Crystal  Space group  Theory  E_f [eV atom⁻¹]
Sn2AsBr  Amm2  rVV10  -0.29